formula; system; method; remark; ⟨d⟩ of the stretching bonds [Å]
a-SiO2 with 4.1 surface OH sites per nm²; "band of the Si-O stretch of OH bonded to Si (mixed with the bend of OH bonded to Si; motion of the slab's own bonds; the lower in wavenumber of 2 such; one mode per cell) at the reacting site after the step O-H* + SiCl4 → O-SiCl3* + HCl, A_cell = 1.5 nm²"; rev-vdW-DF2; "one small patch, and a learned potential made the glass; the product may have lower forms"; 1.644